{"compound": "(-111) surface of monoclinic HfO2, hydroxylated with 2.3 terminal and 2.3 bridging OH groups per nm², after addition of 6.1 HCl per nm²", "system": "recoil ejection of HCl from the surface, kick along the outward normal to the group HCl as a whole, which has no covalent bonds to the surface and whose Cl is outermost, 1.31 nm² cell at 0 K", "method": "r2SCAN molecular dynamics", "remark": "not checked against measurements", "min. recoil energy required for ejection [eV]": 0.332, "ratio of the threshold recoil energy Tth to the fixed-atom removal energy E_rem": 0.88}
{"compound": "gaseous Pt(vtms)(CO)2", "system": "name: dicarbonyl(vinyltrimethylsilane)platinum", "method": "B2GP-PLYP-D3(BJ)//ωB97X-D3(BJ)", "remark": "not checked against measurements", "vertical IP [eV]": 8.98, "adiabatic ionization energy (AIE) [eV]": 8.24, "vertical electron affinity [eV]": 0.31, "electron affinity E(optimized neutral) − E(optimized anion) [eV]": 0.53, "VDE of the anion [eV]": 0.66}
{"compound": "cubic W (tungsten)", "space_group": "Pm-3n", "system": "Ni diffusion by exchange with a vacancy, on W's site, paired with a vacancy of W", "method": "RPBE on r2SCAN geometries", "remark": "not checked against measurements", "Em in the (001) plane [eV]": 2.83, "Em (3D), upper bound [eV]": 2.85, "E_saddle,max (solute hops) − E_min (solute–vacancy pair) [eV]": 2.65, "impurity–vacancy binding energy (positive if attractive) [eV]": 0.15}
{"compound": "Si dangling bond (backed by three O) with Sb in place of the Si near the interface of SiO2 on Si0.5Ge0.5(001) strained to Si", "system": "3.2 Å into the amorphous SiO2 from interface 2", "method": "DFT-HSE06", "remark": "one site in one model; not checked against measurements", "passivation reaction energy (negative if exothermic) exchanging atoms with rhombohedral Sb and Si (Fermi level at mid-gap of Si0.5Ge0.5) [eV]": 1.46}
{"compound": "cubic Mo3Al", "space_group": "Pm-3n", "system": "Mn replacing Al", "method": "DFT-r2SCAN", "net Bader charge of manganese [e]": 0.18, "Mn site moment, m(Mn) [μB]": 3.34, "relaxation volume [Å³]": 0.2, "shortest manganese-molybdenum distance [angstrom]": 2.76}
{"compound": "zinc blende boron arsenide", "system": "defect pair of antisite As on the B sublattice and C replacing As, charge -1, C3v symmetry, local vibrational mode: the 3rd highest of 4, in a phonon gap", "method": "PBEsol at r2SCAN's lattice", "remark": "its lab check passed, but had no case like this; the cell may be too small; may depend on the cell's size and k-points", "harmonic vibrational wavenumber [cm-1]": 421}
{"compound": "pristine (111) facet of Ir", "system": "ordered monolayer of the carboxylic acid C12H22O2 (R-COOH → RCOO* + ½ H2, R = undec-10-enyl), 4.49 molecules per nm², 2 per cell", "method": "rev-vdW-DF2", "number of gauche defects in the tails [per cell]": 0, "mean count of surface attachment bonds [per molecule]": 2, "average O(molecule)–Ir(surface) bond distance [angstrom]": 2.11}
{"compound": "reaction (Cp)* → CHCHCHCHCH* on Al-terminated Ni2Al3(10-11)", "method": "RPBE//rev-vdW-DF2", "remark": "not checked against measurements", "reaction energy for separately adsorbed reactants and products [eV]": 0.31}